First-principles data

| compound | symmetry | system | method | remark | result |
|---|---|---|---|---|---|
| Fe3Al2 | Fdd2 | (010) surface, 6.1 Å film | HISS | doubtful: the cells may differ in a second way, such as a distortion that only some of them made, so their differences needn't come from the stated change | density of states within about 0.2 eV of the Fermi level 0.257 states/eV per atom; spin polarisation near the Fermi level 5.65 %; largest spin moment on one atom 3.050 μB |
| hexagonal ordered Cr₂In₀.₅Al₀.₅C | P6̄m2 | - | PBEsol | - | density of states within about 0.2 eV of the Fermi level 0.888 states/eV per atom; shear modulus (Hill average) 124.2 GPa; Young's modulus (Hill average) 305.9 GPa; elastic constant C11 358.2 GPa; elastic constant C12 94.61 GPa; elastic constant C13 114.7 GPa |
| (001)-oriented cubic SrPdSi surface | P2₁3 | 9.7 Å thick film | PBEsol | - | density of states within about 0.2 eV of the Fermi level 0.593 states/eV per atom |
| (101̄0)-oriented rhombohedral ordered W₁.₅Mo₁.₅Al surface | R32 | 6.0 Å thick film | HSE06 | - | density of states within about 0.2 eV of the Fermi level 0.620 states/eV per atom |
| Hf4AuC2P | P-6m2 | (11-20) surface, 6.6 Å film | HSE06 | - | density of states within about 0.2 eV of the Fermi level 0.398 states/eV per atom |
| CaY3Bi4 | P2/c | (010) surface, 8.8 Å film | vdW-DF3-opt2 | - | density of states within about 0.2 eV of the Fermi level 0.439 states/eV per atom |
| trigonal Ag₂Al₇ | P3̄1m | - | MGGAC | doubtful | density of states within about 0.2 eV of the Fermi level 0.273 states/eV per atom |
| VPt2S4Te2 | C2/m | - | r²SCAN | doubtful | density of states within about 0.2 eV of the Fermi level 0.294 states/eV per atom; spin polarisation near the Fermi level 61.47 % |
| CuSn₂ | - | (001) slab, t ≈ 12 Å, outermost Sn atoms replaced with In | HSE12 | - | density of states within about 0.2 eV of the Fermi level 0.400 states/eV per atom |
| hexagonal LaNi₂Ga | P6₃/mmc | - | HSE06 | - | density of states within about 0.2 eV of the Fermi level 0.570 states/eV per atom |
| (101)-oriented tetragonal RhGa₄ surface | P4̄2₁c | 7.9 Å thick film | BLYP | doubtful | density of states within about 0.2 eV of the Fermi level 0.268 states/eV per atom |
| tetragonal Ti₃WCo₂ | P4/mmm | - | HSE06 | - | density of states within about 0.2 eV of the Fermi level 0.589 states/eV per atom |
| In3Se | R-3m | (10-10) surface, 6.8 Å film | LDA | - | density of states within about 0.2 eV of the Fermi level 0.349 states/eV per atom |
| (101)-oriented γ-ZrH surface | - | 5.4 Å thick film | LDA | - | density of states within about 0.2 eV of the Fermi level 0.998 states/eV per atom |
| NbMo2 | I4/mmm | (001) surface, 4.8 Å film | LDA | - | density of states within about 0.2 eV of the Fermi level 2.142 states/eV per atom |
| (101)-oriented tetragonal Zr₄CoGa surface | P4/mcc | 8.3 Å thick film | HSE06 | - | density of states within about 0.2 eV of the Fermi level 0.828 states/eV per atom |
| (100)-oriented tetragonal MgPtIn surface | I4mm | 13.9 Å thick film | HSE06 | - | density of states within about 0.2 eV of the Fermi level 0.198 states/eV per atom |
| (112̄0)-oriented rhombohedral Nb₃WC₄ surface | R3̄m | 7.8 Å thick film | PBEsol | - | density of states within about 0.2 eV of the Fermi level 0.538 states/eV per atom |
| Ni₂CuSb | - | (110) slab, thickness ≈ 10 Å | MS-PBEl | - | density of states within about 0.2 eV of the Fermi level 0.587 states/eV per atom |
| MoVSe4 | Pm | - | r2SCAN+D3(BJ) | - | density of states within about 0.2 eV of the Fermi level 0.570 states/eV per atom |
| tetragonal ordered NbW₀.₅Mo₀.₅ | P4/mmm | - | BEEF-vdW | - | density of states within about 0.2 eV of the Fermi level 0.603 states/eV per atom; mean Fermi velocity 7.284 10⁵ m/s |
| tetragonal RhPt₃ | I4/mmm | - | OFR2 | - | density of states within about 0.2 eV of the Fermi level 1.859 states/eV per atom; mean Fermi velocity 3.492 10⁵ m/s |
| (110)-oriented cubic TiCu₂Ga surface | Fm3̄m | 6.3 Å thick film | HSE06 | - | density of states within about 0.2 eV of the Fermi level 0.459 states/eV per atom |
| (110)-oriented cubic TiTaW₂ surface | F4̄3m | 9.0 Å thick film | PBEsol | - | density of states within about 0.2 eV of the Fermi level 1.146 states/eV per atom |